Simulation summary

## InCuPCl (I2<sub>1</sub>2<sub>1</sub>2<sub>1</sub>), ε<sub>biax</sub> = -1% in the (001) plane
MACE-MPA-0 (machine-learned potential) results
ΔE vs. the undeformed cell: 0.351 meV/atom
average in-plane stress (σ<sub>xx</sub> + σ<sub>yy</sub>)/2 (tensile > 0): -0.250 GPa

## zincblende GeC (F-43m), ε<sub>biax</sub> = +2% in the (001) plane
revPBE+D3(BJ) results
ΔE vs. the undeformed cell: 10.32 meV/atom
average in-plane stress (σ<sub>xx</sub> + σ<sub>yy</sub>)/2 (tensile > 0): 6.789 GPa

## Pd<sub>5</sub>Co<sub>2</sub>Fe<sub>3</sub> (C2/m), +1.6% biaxial (100) strain at constant perpendicular cell length
EAM (force field) results
ΔE vs. the undeformed cell: 8.656 meV/atom
average in-plane stress (σ<sub>xx</sub> + σ<sub>yy</sub>)/2 (tensile > 0): 6.313 GPa

## Cu<sub>3</sub>Co (R-3m), ε<sub>biax</sub> = -3% in the (11-20) plane
MACE-MPA-0 (machine-learned potential) results
ΔE vs. the undeformed cell: 17.52 meV/atom
average in-plane stress (σ<sub>xx</sub> + σ<sub>yy</sub>)/2 (tensile > 0): -8.270 GPa